DFT results

TmTl3 (Pm-3m) by r²SCAN -> DOS at the Fermi level (SOC included) 0.53 per eV per atom